{"formula": "MgCdZn5O7", "sg": "R3m", "case": "under 10 GPa", "xc": "DFT (PBEsol)", "volume [Å³/atom]": 11.6}
{"formula": "LiNiS2", "sg": "C2/m", "case": "under 6 GPa", "xc": "PET-OMat-S (machine-learned potential)", "volume [Å³/atom]": 13.3}
{"formula": "MgSbF5", "sg": "Immm", "xc": "DFT (PBEsol)", "volume [Å³/atom]": 14.8}
{"formula": "Ru3CoAgAl4", "sg": "Fmm2", "case": "+2.4% biaxial strain in the (001) plane", "xc": "DFT (PBEsol)", "volume [Å³/atom]": 13.9}